DFT results

Calculations on a (11-20) slab of SrCoAsO$_{6}$ (space group P312, No. 149) (7.3 Å thick film) with r2SCAN+rVV10 yield a surface energy σ of 1.0 J m⁻². Calculations on a (1 1 0) slab of intermetallic Nb$_{8}$In (space group I4/mmm, No. 139) (13.9 Å thick film) with r2SCAN+rVV10 yield a surface energy σ of 2.9 J m⁻². With HSE06, we obtain for the (001) surface of Y2PtSi (space group P21/m) (21.9 Å film) (remark: doubtful: it includes the strain energy of another functional's geometry) a surface energy σ of 1.3 J m⁻². With HSE06, we obtain for a (1 1 0) slab of rhodium nickel germanide (Rh$_{2}$NiGe) (space group Fm-3m, No. 225) (4.2 Å thick film) (remark: doubtful: it includes the strain energy of another functional's geometry) a surface energy σ of 1.4 J m⁻².